r2SCAN meta-GGA predicts that lanthanum rhodium gold germanide (La3Rh2Au2Ge4) (Immm) has an average Bader charge of La of 1.61 e, an average Bader charge of Rh of -0.67 e, an average Bader charge of Au of -1.14 e and an average Bader charge of Ge of -0.30 e.

r2SCAN+rVV10 predicts that Ba8AuP5 (I-4) has an average Bader charge of Ba of 1.27 e, an average Bader charge of Au of -0.95 e and an average Bader charge of P of -1.85 e.

r2SCAN meta-GGA predicts that calcium platinum silicide (Ca3Pt7Si4) (C2/m) has an average Bader charge of Ca of 1.40 e, an average Bader charge of Pt of -1.12 e and an average Bader charge of Si of 0.91 e.

r2SCAN+U+rVV10 predicts that C16H20MnN2O18 (P-1) has an average Bader charge of N of 0.36 e, an average Bader charge of H of 0.48 e, an average Bader charge of Mn of 1.61 e, an average Bader charge of C of 0.47 e and an average Bader charge of O of -1.09 e.

r2SCAN+U gives nickel palladium oxide (Ni4Pd2O9) (P-3c1) an average Bader charge of Ni of 1.41 e, an average Bader charge of Pd of 1.48 e and an average Bader charge of O of -0.96 e.

r2SCAN+rVV10 gives gold ruthenium chloride (Au2RuCl6) (C2/c) an average Bader charge of Au of 0.38 e, an average Bader charge of Ru of 1.34 e and an average Bader charge of Cl of -0.35 e.

r2SCAN meta-GGA predicts that the Ti-Nb compound Ti3Nb (Pmmn) has an average Bader charge of Ti of 0.53 e and an average Bader charge of Nb of -1.59 e.

r2SCAN+U+rVV10 predicts that C20H28MnNa2O26 (C2/m) has an average Bader charge of Na of 0.91 e, an average Bader charge of Mn of 1.62 e, an average Bader charge of H of 0.57 e, an average Bader charge of C of 0.68 e and an average Bader charge of O of -1.27 e.

r2SCAN+U predicts that BaHo2NiO5 (Immm) has an average Bader charge of Ba of 1.55 e, an average Bader charge of Ho of 2.14 e, an average Bader charge of Ni of 1.25 e and an average Bader charge of O of -1.41 e.

r2SCAN meta-GGA gives SrMgAsF (P4/nmm) an average Bader charge of Sr of 1.63 e, an average Bader charge of Mg of 1.58 e, an average Bader charge of As of -2.33 e and an average Bader charge of F of -0.88 e.

r2SCAN meta-GGA predicts that the Hf-Rh-Cu compound Hf2RhCu (P4/mmm) has an average Bader charge of Hf of 1.49 e, an average Bader charge of Rh of -1.87 e and an average Bader charge of Cu of -1.10 e.

r2SCAN+rVV10 predicts that K2ReOBr5 (I4mm) has an average Bader charge of K of 0.87 e, an average Bader charge of Re of 1.83 e, an average Bader charge of O of -0.77 e and an average Bader charge of Br of -0.56 e.

r2SCAN+rVV10 predicts that the Ca-La-Rh compound CaLaRh (R-3m) has an average Bader charge of Ca of 1.04 e, an average Bader charge of La of 0.94 e and an average Bader charge of Rh of -1.98 e.

r2SCAN meta-GGA predicts that NaAgCdF4 (Imma) has an average Bader charge of Na of 0.90 e, an average Bader charge of Ag of 0.75 e, an average Bader charge of Cd of 1.48 e and an average Bader charge of F of -0.78 e.

r2SCAN+rVV10 predicts that lanthanum silver antimonide (La4Ag5Sb7) (I-42m) has an average Bader charge of La of 1.51 e, an average Bader charge of Ag of -0.17 e and an average Bader charge of Sb of -0.74 e.

r2SCAN meta-GGA predicts that sodium yttrium bismuth oxide (Na4Y3BiO8) (R-3m) has an average Bader charge of Na of 0.87 e, an average Bader charge of Y of 2.16 e, an average Bader charge of Bi of 1.77 e and an average Bader charge of O of -1.46 e.

r2SCAN meta-GGA predicts that pyrochlore Gd2Sn2O7 has an average Bader charge of Gd of 2.20 e, an average Bader charge of Sn of 2.58 e and an average Bader charge of O of -1.37 e.

r2SCAN meta-GGA gives Mn4Fe8GeSi3 (R-3m) an average Bader charge of Mn of 0.53 e, an average Bader charge of Fe of -0.23 e, an average Bader charge of Ge of -0.22 e and an average Bader charge of Si of -0.02 e.

r2SCAN meta-GGA predicts that ScZr2FeCu2Al3 (Amm2) has an average Bader charge of Sc of 1.53 e, an average Bader charge of Zr of 1.39 e, an average Bader charge of Fe of -2.66 e, an average Bader charge of Cu of -2.08 e and an average Bader charge of Al of 0.83 e.

r2SCAN meta-GGA gives the La-Cu-Zn compound La11Cu4Zn9 (Cmmm) an average Bader charge of La of 1.12 e, an average Bader charge of Cu of -1.00 e and an average Bader charge of Zn of -0.93 e.

r2SCAN+U gives LiFeGe2O6 (C2/c) an average Bader charge of Li of 0.92 e, an average Bader charge of Fe of 1.98 e, an average Bader charge of Ge of 2.47 e and an average Bader charge of O of -1.31 e.

r2SCAN meta-GGA gives the Ba-Cu-In compound BaCu5In (I-4m2) an average Bader charge of Ba of 1.11 e, an average Bader charge of Cu of -0.25 e and an average Bader charge of In of 0.16 e.

r2SCAN+rVV10 predicts that Ag2AlSbSe4 (P1) has an average Bader charge of Ag of 0.34 e, an average Bader charge of Al of 2.19 e, an average Bader charge of Sb of 1.00 e and an average Bader charge of Se of -0.97 e.

r2SCAN+rVV10 gives C4H8N10O6 (P-1) an average Bader charge of C of 0.79 e, an average Bader charge of H of 0.50 e, an average Bader charge of O of -0.50 e and an average Bader charge of N of -0.42 e.